r²SCAN gives BaNd₂PtO₅ [P4/mbm, No. 127] a root-mean-square displacement of Ba along one axis at 298 K of 0.096 Å, a root-mean-square displacement of Nd along one axis at 298 K of 0.066 Å, a root-mean-square displacement of Pt along one axis at 298 K of 0.060 Å and a root-mean-square displacement of O along one axis at 298 K of 0.094 Å.